Compound, Symmetry, Method, Result
C₁₂H₂₁NO₂, "P1̄, no. 2", r2SCAN+rVV10, average Bader volume per C atom 8.1 Å3; average Bader volume per H atom 6.5 Å3; average Bader volume per O atom 15.4 Å3; average Bader volume per N atom 11.6 Å3
Na₂AgPdCl₆, "P1, no. 1", HSE06, magnitude of the largest Pd magnetic moment within atomic spheres 0.53 μB; magnitude of the largest Cl magnetic moment within atomic spheres 0.13 μB
Cs₅PaO₆, "C2/m, no. 12", r2SCAN+rVV10, saturation magnetisation μ_0M_s 0.082 T; spin polarisation P(EF) -100 %
UGa2, P6/mmm, r²SCAN, reflectivity at 450 nm 48 %; reflectivity at 550 nm 52 %; reflectivity at 633 nm 52 %; reflectivity at 650 nm 51 %
La₂TiPt₃Ga₄, "P4̄m2, no. 115", r²SCAN, Ti NQCC (absolute value) 2.20 MHz; max. NQR freq. (Ti) 0.471 MHz
Hf3Cu2, I4/mmm, r²SCAN, Cu-site Vzz 0.26 ×10²¹ V/m²; EFG asymmetry parameter η at the Cu site 0.00; Cu NQCC (absolute value) 1.40 MHz; max. NQR freq. (Cu) 0.700 MHz
MoMn₂Pd₉, "P4/mmm, no. 123", r²SCAN, Mn NQCC (absolute value) 3.46 MHz; max. NQR freq. (Mn) 1.04 MHz
perovskite SmNiO₃, "Pnma, no. 62", r2SCAN+U, average Bader volume per Sm atom 14.3 Å3; average Bader volume per Ni atom 7.3 Å3; average Bader volume per O atom 11.1 Å3
MnTa2Se4, C2/m, r²SCAN, E_f -0.90 eV per atom
Ti8PdSi2Sb4, I-42m, r²SCAN, Si–Si nearest-neighbor distance 2.49 Å; Ti–Si nearest-neighbor distance 2.58 Å; Pd–Sb nearest-neighbor distance 2.62 Å
Hf₂RhZn, "P4/mmm, no. 123", r²SCAN, Hf-site Vzz -16.7 ×10²¹ V/m²; EFG asymmetry parameter η at the Hf site 0.63; Hf NQCC (absolute value) 1360 MHz; max. NQR freq. (Hf) 279 MHz; Rh-site Vzz 4.60 ×10²¹ V/m²; EFG asymmetry parameter η at the Rh site 0.00
TiV₆Al₂, "C2/m, no. 12", r²SCAN, average Bader volume per Ti atom 11.7 Å3; average Bader volume per V atom 14.5 Å3; average Bader volume per Al atom 16.1 Å3
GaSnBr₅, "Cc, no. 9", r2SCAN+rVV10, average Bader volume per Ga atom 12.7 Å3; average Bader volume per Sn atom 27.9 Å3; average Bader volume per Br atom 38.9 Å3
EuZn₂Sn₂, "P4/nmm, no. 129", r²SCAN, mean net atomic charge of Eu from Bader analysis 1.33 e; mean net atomic charge of Zn from Bader analysis -0.10 e; mean net atomic charge of Sn from Bader analysis -0.56 e
Fe₅RuAl₆, "P2/m, no. 10", r²SCAN, worst-axis ρ0λ 30.0 ×10⁻¹⁶ Ω m²
Sr₂SiTe₂S₂, "P2₁/m, no. 11", r²SCAN, r2SCAN Eg w/o SOC 1.36 eV